formula	space group	method	specific isochoric heat capacity cv at T = 298 K [J/g·K]
Zr3Ni4Bi2Sb2	I-42m	DFT-r2SCAN	0.221